DFT results

According to r²SCAN, Mo2W (space group P-1) has an E_f of 0.00 eV/atom.
According to r²SCAN, Cu3La2Zn2 (space group Cmcm) has an E_f of -0.24 eV/atom.
According to r²SCAN, CaLaPdGe2 (space group C2/m) has an E_f of -0.93 eV/atom.
According to r2SCAN+rVV10, Br6NaRu (space group P42/m) has an E_f of -0.64 eV/atom.
At the r2SCAN+rVV10 level, K2In3Cl8 (space group C2/m) shows an E_f of -1.60 eV/atom.
According to r²SCAN, Mg5PdPt6 (space group Immm) has an E_f of -0.80 eV/atom.
At the r2SCAN+U level, F8Mg2NaTi (space group Cmmm) shows an E_f of -3.64 eV/atom.
At the r2SCAN+rVV10 level, Br2O5Sc2Sr3 (space group I4/mmm) shows an E_f of -3.31 eV/atom.